{"formula": "Si(100)-(2×1), with one H on each dimer atom", "case": "etch step (*Si)2(*SiH)Si(OH) + OH(g) → Si-O-Si, with the radical bridging the two atoms whose bond has parted (OH• breaking the Si-Si back bond), 1.18 nm² cell", "xc": "HSE06-D3(BJ)//r²SCAN+rVV10", "remark": "not checked against measurements; the product isn't quite the equation's", "reaction energy from the separated reactants to the product, at the best site found [eV]": -2.43}
{"formula": "Pt(111)/wz-AlN(0001)/Pt(111) heterostructure under short-circuit conditions", "case": "8 cation planes thick, fcc Pt strained to fit the film, abrupt single-domain model, with 1/3 N removed for each outermost cation at its top interface", "xc": "RPBE on r²SCAN+rVV10 geometries", "remark": "not checked against measurements; an electrode reconstructed", "difference in average electron barrier height of the two interfaces (polarization up minus down) [eV]": -0.68, "energy difference between polarization states (up minus down) [J m-2]": 0.91}
{"formula": "amorphous Ga-Zn oxide (Ga:Zn = 1:5)", "case": "Zn atom (neighbours O at 1.92, 1.92 and 1.94 Å; H at 1.80 Å; nearest metal Ga at 2.80 Å; 1.8 Å from the defect) at an O vacancy holding one H (charge 0; as H on metal; the missing O was bonded to 1 Ga and 2 Zn; nearest metals Ga at 1.6 Å, Zn at 1.9 Å, Zn at 1.9 Å, Zn at 2.9 Å and Ga at 3.2 Å)", "xc": "HSE06 on r²SCAN geometries", "remark": "not checked against measurements; a learned potential made the glass; it may ionize in a larger cell; the isotropic part lacks core polarization; this form is never the stable one in HSE06", "Fermi contact term a_iso for ⁶⁷Zn [MHz]": 46.9, "⁶⁷Zn hyperfine principal value (smallest in magnitude) [MHz]": 42.2, "⁶⁷Zn hyperfine principal value (intermediate in magnitude) [MHz]": 42.7, "⁶⁷Zn hyperfine tensor eigenvalue of greatest magnitude [MHz]": 56.0}
{"formula": "α-Al2O3", "case": "Sc_Al center, charge -1, spin 1/2, about C1 symmetry, nucleus: O with 3 Al at 1.81 to 1.95 Å and 1 Sc at 2.19 Å, 2.19 Å from the atom with the most spin, the 2nd highest in isotropic coupling's size of 3 such", "xc": "hybrid DFT (HSE06)", "local p-channel spin population (PAW-sphere projection) [electrons]": 0.003}
{"formula": "B1 PbS", "case": "Bi_S center", "xc": "r²SCAN+rVV10 with HSE06 band edges", "remark": "this method missed its lab check", "q_max (stable charge states) [e]": 0.00, "lowest thermodynamically stable charge state [e]": -1}
{"formula": "amorphous mixed oxide of indium, gallium and zinc in the atomic proportions 2:1:3", "case": "O atom (of a hydroxyl; neighbours Zn at 1.97 Å (which has 4 O), Zn at 1.97 Å (4 O), Zn at 2.10 Å (4 O); H at 0.986 Å; 0.99 Å from the defect) at interstitial H (charge +1; as a hydroxyl; nearest metals Zn at 2.4 Å, Zn at 2.5 Å, Zn at 2.6 Å, Ga at 2.9 Å and Zn at 3.2 Å)", "xc": "LAK on r²SCAN geometries", "remark": "such values missed their lab check; a learned potential made the glass; includes a lasting rearrangement of the glass", "¹⁷O QCC (C_Q) [MHz]": -5.34, "quadrupole asymmetry parameter η": 0.43}
{"formula": "amorphous In-Ga-Zn oxide (In:Ga:Zn = 1:3:6)", "case": "O atom (bonded to 4 Zn; 3.57 Å from the defect) at an O vacancy holding two H (charge 0; as two H on metals; the missing O was bonded to 3 In and 1 Zn; nearest metals Zn at 2.3 Å, In at 2.3 Å, In at 2.4 Å, In at 2.5 Å and In at 3.0 Å)", "xc": "DFT (r2SCAN)", "remark": "not checked against measurements; a learned potential made the glass; with the core hole its sign may differ", "initial-state oxygen 1s core-electron binding energy minus its mean value in the film without defects [eV]": 0.04, "change in the atom's initial-state O 1s binding energy on introducing the defect [eV]": 0.21}
{"formula": "4-atom Re cluster on bare CoSi2(111), ending in a Si-Co-Si trilayer", "case": "most stable isomer lying flat on the surface", "xc": "r²SCAN+rVV10", "remark": "the program warned about an electronic state; the flat form isn't level", "shortest Re-Re distance in the cluster [Å]": 2.46, "closest contact with a surface Si atom [Å]": 2.37, "Bader charge transfer from the cluster to the support (positive when the cluster loses electrons) [e]": -1.06, "sum of the Hirshfeld spin moments of the cluster atoms [Bohr magnetons]": 1.7, "adhesion energy of the cluster to the support, without cluster relaxation energy (positive = attractive) [eV]": 18.39}
{"formula": "MoS2", "case": "recoiling Mo atom, 2H polytype, bonded to 6 S, 150-atom cell at 0 K, at r2SCAN+rVV10's lattice, kicked along [-1 0.52 0.48 0.11], 36° from pointing at a bonded neighbour, on a line that passes 0.9 Å from the Mo atom 3.0 Å ahead, one trajectory after a recoil of 32.6 eV", "xc": "r²SCAN molecular dynamics", "distance between the recoiling atom and its original site 767.86 fs into the recoil [Å]": 3.21}
{"formula": "Si–H bond cleavage in the silicon cluster model Si(SiH3)2(OH)-H by NH2O⁻ in aqueous solution", "case": "associative pathway, 3 additional explicit waters, etchant concentration 1 mol/L", "xc": "LC-ωPBE-D3(BJ)/SMD//B3LYP-D4", "remark": "this method missed its lab check; the change with temperature is unreliable", "lg(k/s⁻¹) per bond from Eyring theory at 80 °C and c(etchant) = 1 mol/L": 4.4}
{"formula": "(111) face of bare nickel", "case": "ordered monolayer of the phosphonic acid C2H7O3P (R-PO(OH)2 → RPO3H* + ½ H2, R = ethyl), surface density 4.81 molecules per nm², 1 in each cell", "xc": "BEEF-vdW on rev-vdW-DF2 geometries", "remark": "not checked against measurements; uncertain by about 0.2 μB", "spin moment change Δms of the FM slab on coating [μB per molecule]": 0.2}
{"formula": "HfO2/SiO2 on Si0.5Ge0.5(001) strained to Si", "case": "O atom (bonded to 1 Si at 1.61 Å and 1 Hf at 2.01 Å with an angle of 141°; 0.1 Å into the amorphous SiO2 from the SiO2/HfO2 interface nearest the channel's lower face) in a stack", "xc": "HSE06 ΔSCF", "remark": "atoms' shifts narrowly missed their lab check; one small model of the interface; the alloy is an ordered stand-in", "shift in oxygen 1s binding energy from the average for atoms inside the amorphous SiO2 layer atop the channel [eV]": -1.39}
{"formula": "Ar diffusion along the Rh(111)/Ti-terminated TiN(111) coincidence interface", "case": "16:13 supercell match, relative rotation 13.9°, with the strain (-0.4% and -0.4%) applied to TiN", "xc": "RPBE", "remark": "the same calculation in r2SCAN missed its lab check; an idealized interface", "segregation energy, E_seg, with respect to the most stable bulk site in Rh (negative for attraction) [eV]": -0.82}
{"formula": "Mo-site-doped 2H-MoS2 (P63/mmc) with an atomic ratio Nb/(Mo + Nb) of 3.12% (5.8×10²⁰ cm⁻³)", "case": "bulk layered compound, periodic impurities in the neutral charge state, lattice vectors from r2SCAN+rVV10 before doping, SOC off", "xc": "r²SCAN on r²SCAN+rVV10 geometries", "remark": "the same calculation in HSE06 missed its lab check", "hole optical effective mass along c from the rigid bands of the pristine host at equal carrier density [m0]": 1.10, "optical mass m*_opt normal to c (undoped host, rigid bands, same hole concentration) [m0]": 0.759}
{"formula": "hafnon (HfSiO4)", "case": "Al_Si-N_O complex, charge +1, spin 1/2, about C1 symmetry, nucleus: Hf with 8 O at 2.04 to 2.42 Å, 3.32 Å from the atom with the most spin", "xc": "r²SCAN on HSE06 geometries", "remark": "this charge is never the stable one", "∫(ρ↑ − ρ↓) dV over the atom's Voronoi cell [electrons]": 0.005}
{"formula": "adsorbate-free wurtzite-structure ZnO(10-10)", "case": "ordered monolayer of the carboxylic acid C7H5F9O2 (R-COOH → RCOO* + H*, R = 1H,1H,2H,2H-perfluorohexyl, H* on a surface anion), surface density 2.98 molecules per nm², 1 in each cell", "xc": "rev-vdW-DF2", "remark": "this kind of calculation missed its lab check", "monolayer thickness (top atom of the uncoated surface to top atom of the molecules, excluding H) [Å]": 8.3}
{"formula": "(0001)-oriented wurtzite AlN between short-circuited titanium-terminated TiN(111) electrodes", "case": "8 cation planes thick, rock-salt TiN strained to fit the film, abrupt single-domain model, with 1/3 N added for each outermost cation at its top interface", "xc": "TASK on r²SCAN+rVV10 geometries", "remark": "not checked against measurements", "difference in average electron barrier height of the two interfaces (polarization up minus down) [eV]": -0.26}
{"formula": "amorphous mixed oxide of indium, gallium and zinc in the atomic proportions 1:2:1", "case": "Ga atom (bonded to 4 O; 2.46 Å from the defect) at interstitial H (charge -1; as a hydroxyl; nearest metals Ga at 2.5 Å, In at 2.7 Å, In at 3.0 Å, Ga at 3.1 Å and Zn at 3.1 Å)", "xc": "HSE06 on r²SCAN geometries", "remark": "such values missed their lab check; a learned potential made the glass; it may ionize in a larger cell; metals trap two of the electrons, and in HSE06 such forms are almost never as stable as charge +1", "NQCC C_Q for Ga-71 [MHz]": 14.1}
{"formula": "SiMe3Cl adsorbed on α-cristobalite SiO2(101) with 4.9 NH2 per nm²", "case": "0.61 intact molecules per nm²", "xc": "r²SCAN+rVV10", "remark": "the surface is metastable, as it has a lower form", "surface preparation energy (distortion to the adsorption geometry) [eV]": 0.05, "ΔE_def of the adsorbate [eV]": 0.03, "adsorbate-surface interaction energy E_int at the adsorbed geometry [eV]": -0.56, "nonlocal correlation contribution to the adsorption energy (dispersion) [eV]": -0.30}
{"formula": "freestanding 3-cation-layer (001) slab cleaved from bulk C2/m β-Ga2O3", "case": "indices based on a 12.2 × 3.0 × 5.8 Å unit cell, bare surfaces", "xc": "r²SCAN+rVV10", "remark": "not checked against measurements; it may have no barrier to the lower form; only metastable", "modulus of the in-plane polar displacement uIP (cations relative to anions, slab centre) [Å]": 0.021}
{"formula": "AlGaSb2", "sg": "P-4m2", "case": "Zn_Al center, ordered alloy", "xc": "DD-RSH-CAM", "remark": "this method missed its lab check", "q_max (stable charge states) [e]": 0.00, "lowest thermodynamically stable charge state [e]": -1}
{"formula": "clean (111) surface of rhodium", "case": "Br atom (bonded to Ti, and to Rh of the surface) of intact adsorbed TiBr4, adsorbed at a surface density of 1.01 × 10¹⁴ per cm²", "xc": "r²SCAN+rVV10", "remark": "partly dissociated, with a bond stretched by over 18%", "bond length d(Br-Ti) [Å]": 2.53, "length of the Br-Rh bond to the substrate [Å]": 2.56, "Δz above the uppermost heavy atom of the adsorbate-free surface [Å]": 2.7}
{"formula": "pristine (001) surface of β-Mo2N", "case": "ordered monolayer of the thiol C8H18S (R-SH → RS* + ½ H2, R = octyl), surface density 3.69 molecules per nm², 2 in each cell", "xc": "rev-vdW-DF2", "remark": "r2SCAN+rVV10's magnetism here may be an artefact", "number of gauche defects in the chains [per cell]": 0, "average number of bonds to the surface [per molecule]": 3, "average S–Mo bond length (molecule–surface) [Å]": 2.56}
{"formula": "layered hexagonal (held flat) AlN with Mg on 8.33% of the cation sites and Hf on 8.33% of the cation sites", "case": "clamped to the wurtzite phase's (0001) plane at -2% biaxial strain, one quasi-random Al40Mg4Hf4N48 cell", "xc": "r²SCAN+rVV10", "volume per cation [Å3]": 19.22, "unit-cell c/a ratio": 1.479, "σ∥ (mean in-plane stress, tensile positive) [GPa]": -43.6}